Simulation summary

1. GaIn₃O₆ (R3): SevenNet-0 (machine-learned potential) heat of formation -1.64 eV per atom